Simulation summary

silicon aluminum oxynitride glass (Si0.89Al0.11O0.973N0.648) by r²SCAN with HSE06's shift (remark: a learned potential made the glass) -> theoretical Tauc gap 5.77 eV, refractive index at 633 nm 1.712
lanthanum yttrium oxynitride glass (La0.79Y0.21ON0.333) by r²SCAN with HSE06's shift (remark: a learned potential made the glass) -> theoretical Tauc gap 2.97 eV, refractive index at 633 nm 2.282